{"compound": "RuPt4Pd3", "space_group": "I4/mmm", "method": "MACE-MPA-0 (machine-learned potential)", "remark": "without LO-TO splitting", "maximum zone-center phonon frequency (no LO-TO splitting) [1/cm]": 192}
{"compound": "Mn2Ga2Se5", "space_group": "P-3m1", "method": "rVV10", "remark": "not the ground state; without LO-TO splitting", "maximum zone-center phonon frequency (no LO-TO splitting) [1/cm]": 258}
{"compound": "Sn4SbAs2", "space_group": "I-42m", "method": "PET-OMat-S (machine-learned potential)", "remark": "without LO-TO splitting", "maximum zone-center phonon frequency (no LO-TO splitting) [1/cm]": 183}
{"compound": "La2Pd6Al", "space_group": "R-3m", "method": "PET-OMat-S (machine-learned potential)", "remark": "without LO-TO splitting", "maximum zone-center phonon frequency (no LO-TO splitting) [1/cm]": 371}